Computed values

| Compound | Symmetry | System | Functional | Result |
|---|---|---|---|---|
| RbCaSb | P4/nmm | (001) surface | r2SCAN | ionization energy 2.64 eV |
| orthorhombic Cd₂MgSSe₂(310) slab | Cmc2₁ | - | r2SCAN+rVV10 | surface energy 0.51 J/m2 |